First-principles data

Within rev-vdW-DF2, scission of surface-bound Co(CH₂CHCH₂)(CO)₃ into surface-bound Co(CO)₃ and CH₂CHCH₂ on the Co/Si termination of CoSi(100) is found to have a r(Co···C) of the scissile bond in the transition structure of 3.00 angstrom, an imaginary frequency of the transition state (magnitude, rigid slab) of 199 cm^-1, a Q_ads^TS (Bader, net) of -1.37 e and a ΔE_ZPE‡ for the forward reaction of -0.07 eV.